DFT results

Mo3TaSe2S4Te2 (Cm, no. 8)
functional: HISS
remark: doubtful: it includes the strain energy of another functional's geometry
TaMo3Se6Te2–TaMo3S6Te2 mixing energy (Cm endmembers as reference): -7.630 meV/atom